{"compound": "Ti2MoWCN", "space_group": "Imm2, orthorhombic", "system": "biaxially strained by +1.5% in the (001) plane", "method": "PBE", "electronic density of states near the Fermi level (within about 0.2 eV) [states/eV per atom]": 0.867, "energy difference ΔE with respect to the unstrained lattice [meV per atom]": 7.879, "mean in-plane normal stress in the tension-positive convention [GPa]": 6.270}
{"compound": "ZrTe2", "space_group": "P-3m1, trigonal", "system": "biaxially strained by -2% in the (0001) plane", "method": "LDA+SOC", "electronic density of states near the Fermi level (within about 0.2 eV) [states/eV per atom]": 0.402, "⟨v_F⟩ [10⁵ m/s]": 5.159}